Simulation summary

- lithium palladium oxide LiPd<sub>2</sub>O<sub>4</sub> (space group Imma, orthorhombic): r2SCAN m<sub>e</sub>* along a 0.85 mₑ, electron effective mass along [001] 0.92 mₑ, b-axis electron effective mass 1.1 mₑ
- lithium calcium protactinium selenide Li<sub>3</sub>Ca<sub>2</sub>PaSe<sub>6</sub> (space group C2/m, monoclinic): r2SCAN Li–Se nearest-neighbor distance 2.75 Å, Pa–Se nearest-neighbor distance 2.78 Å, Ca–Se nearest-neighbor distance 2.92 Å
- Mg<sub>4</sub>PdSn<sub>2</sub> intermetallic (space group Cmmm, orthorhombic): r2SCAN Mg–Pd nearest-neighbor distance 2.84 Å, Mg–Sn nearest-neighbor distance 2.91 Å
- Sc2CoPt (space group P4/mmm): r2SCAN cell volume per atom 16.8 Å3/atom
- sodium uranium sulfide Na<sub>2</sub>U<sub>3</sub>S<sub>8</sub> (space group C2/m, monoclinic): r2SCAN+rVV10 spin splitting between the valence band edges 0.86 eV, absolute difference between majority- and minority-spin CBM energies 0.28 eV
- MgV<sub>4</sub>O<sub>20</sub>P<sub>4</sub> (space group P-1, triclinic): r2SCAN+U Bader volume averaged over Mg sites 4.5 Å³, Bader volume averaged over V sites 6.6 Å³, Bader volume averaged over P sites 2.7 Å³, Bader volume averaged over O sites 14.2 Å³
- Ti<sub>2</sub>Mo<sub>5</sub> intermetallic (space group R-3m, rhombohedral): r2SCAN Bader volume averaged over Ti sites 10.2 Å³, Bader volume averaged over Mo sites 17.8 Å³
- Rb2Ac2NpS6 (space group C2/m): r2SCAN+rVV10 local magnetic moment on Np 2.95 Bohr magnetons
- Na4Ac3ScS8 (space group R-3m): r2SCAN+rVV10 mean net atomic charge of Na from Bader analysis 0.87 e, mean net atomic charge of Sc from Bader analysis 1.92 e, mean net atomic charge of Ac from Bader analysis 2.03 e, mean net atomic charge of S from Bader analysis -1.43 e
- barium strontium tungsten nitride BaSr<sub>2</sub>WN<sub>4</sub> (space group Pmn2<sub>1</sub>, orthorhombic): r2SCAN electron effective mass along [001] 0.67 mₑ, m<sub>e</sub>* along a 0.80 mₑ, b-axis electron effective mass 1.3 mₑ
- TlRbGeOSeS (space group C2/m, monoclinic): r2SCAN+rVV10 4p orbital population per Se atom (occupied states) 4.5, Se 4p-band center vs. VBM (occupied states) -1.82 eV, 3p orbital population per S atom (occupied states) 4.7, S 3p-band center vs. VBM (occupied states) -2.17 eV
- Mn4Fe2SnSi (space group P-4m2): r2SCAN Fe–Si nearest-neighbor distance 2.56 Å, Mn–Fe nearest-neighbor distance 2.56 Å, nearest-neighbour spacing d(Mn–Mn) 2.58 Å, Mn–Sn nearest-neighbor distance 2.74 Å